Calculated properties

In3 Se4(110) (#12), 11.4 Å thin film by HSE -> calculated band gap 0.00 eV [measured: In3 Se4 (phase not stated): optical gap 0.55 eV (approximate, self-doped n-type)]
Br3 Hg1 Rb1(001) (#12), 15.3 Å thin film by HSE -> calculated band gap 3.59 eV
Ge1 O2 (#12) by r2SCAN+rVV10 -> calculated band gap 3.15 eV [measured: Ge1 O2 (amorphous): optical gap 5.6 eV (absorption edge, fused glass)]
Au2 Mg1 Sn1(110) (#225), 9.5 Å thin film by r²SCAN -> calculated band gap 0.00 eV